[optB88-vdW//rev-vdW-DF2] reaction cyclo[C(CH2CH3)CH2CH2CH2CH]* → cyclo[C(CH2CH3)CH2CH2CHCH]* + H* on Ni/Si-terminated NiSi(010) (axes b < a < c) (remark: the same calculation in rev-vdW-DF2 missed its lab check): intrinsic activation energy of the surface step, from the adsorbed reactant = 1.28 eV, E_a,app (from the gas-phase reactant) = -0.65 eV
[optB88-vdW//rev-vdW-DF2] the reaction RuOF3* → RuOF2* + F* on Ru(0001) (remark: the same calculation in rev-vdW-DF2 missed its lab check): intrinsic activation energy of the surface step, from the adsorbed reactant = 0.37 eV